Computed values

Calculations on CuCr$_2$S$_3$Cl (space group #166) with GGA-PBE yield a site magnetic moment (max.) of 2.66 Bohr magnetons, a saturation magnetisation μ_0M_s of 0.00 T and an energy of the lowest non-ferromagnetic order relative to the ferromagnetic state of -2 meV per magnetic atom. In experiments on CuCr2S3Cl (spinel, Fd-3m), the saturation moment per atom is 0.734 μB.

Calculations on NaCd2AlS4 (space group I-4) with HSEsol yield a computed direct band gap of 3.09 eV, a crystal density of 3.56 g cm⁻³ and a formation energy with respect to competing phases of 37 meV per atom.

With r²SCAN, we obtain for SnIF (space group P4/nmm) a computed E$_{gap}$ of 1.91 eV.

With r²SCAN, we obtain for Mn5Fe2ZnC2 (space group Immm) a computed E$_{gap}$ of 0.00 eV.

With GGA-PBE, we obtain for DyInPt$_4$ (space group No. 216) (remark: 4f moments left out) a magnetization M of 0.00 μB/atom.

Calculations on Ba$_2$Ac$_3$As$_4$ (space group #164) with r²SCAN yield an average volume per atom of 39.7 Å³ per atom.

With r²SCAN, we obtain for LuRhGe2 (space group Immm) an E$_{form}$ of -0.81 eV atom⁻¹.

With r2SCAN+U, we obtain for Na2FeF4 (space group Pbam) an average volume per atom of 12.3 Å³ per atom.

With GGA-PBE, we obtain for ζ-V$_4$C$_3$ a bulk modulus B of 258 GPa.

Calculations on La2HgGe2 (space group P4/mbm) with r²SCAN yield a crystal density of 7.85 g cm⁻³, an E$_{coh}$ per atom of 4.03 eV atom⁻¹ and an electronic density of states at the Fermi level N(E$_F$) of 0.509 per eV per atom.

Calculations on MnFeAl$_2$ (space group #139) with r²SCAN yield a crystal density of 5.12 g cm⁻³, a formation energy with respect to competing phases of -7 meV per atom, an E$_{coh}$ per atom of 4.06 eV atom⁻¹ and an electronic density of states at the Fermi level N(E$_F$) of 0.48 per eV per atom.

With GGA-PBEsol, we obtain for ThTc$_2$Ru$_2$B$_4$ (space group #77) an average volume per atom of 12.5 Å³ per atom.

Calculations on KMn2Ta2N5 (space group Cmc21) with a test of r2SCAN+rVV10's magnetic order (no splitting calculated) yield a mean AM spin splitting at the HSE06 level of 0.000 eV.

Calculations on CsCl-type MgRh with GGA-PBE yield a crystal density of 6.94 g cm⁻³, a formation energy with respect to competing phases of -75 meV per atom, an E$_{coh}$ per atom of 4.05 eV atom⁻¹ and an electronic density of states at the Fermi level N(E$_F$) of 0.56 per eV per atom.

With r²SCAN, we obtain for SrMn$_2$H$_6$ (space group #74) an E$_{form}$ of -0.30 eV atom⁻¹.

With GGA-PBE, we obtain for H$_5$Li$_2$Mn (space group No. 63) an average volume per atom of 6.9 Å³ per atom.